DFT results

According to r2SCAN, LiPd2Ag3 (space group Cmmm) has a density ρ of 9.54 g/cc, a decomposition energy (negative if stable) of 20 meV per atom, an atomization energy per atom of 3.23 eV per atom and a N(E_F) of 0.27 per eV per atom.
According to r2SCAN, Bi2TlO6 (space group P-31m, no. 162) has a density ρ of 9.08 g/cc, a decomposition energy (negative if stable) of 119 meV per atom, an atomization energy per atom of 3.47 eV per atom and a N(E_F) of 0.17 per eV per atom.
At the r2SCAN level, NbGeAs (space group P4/nmm, no. 129) shows a density ρ of 7.82 g/cc, a decomposition energy (negative if stable) of 22 meV per atom, an atomization energy per atom of 4.90 eV per atom and a N(E_F) of 0.31 per eV per atom.
At the r2SCAN level, Sr3Rh2O7 (space group Ccce) shows a density ρ of 6.15 g/cc, a decomposition energy (negative if stable) of 10 meV per atom, an atomization energy per atom of 5.05 eV per atom and a N(E_F) of 0.37 per eV per atom.